Computed values

## W$_2$Re$_3$Ta$_2$ in Cm, no. 8
DFT-PBEsol results
volume: 16 A^3/atom

## Co$_2$La$_6$N in C2/m, no. 12
DFT-PBEsol results
volume: 27 A^3/atom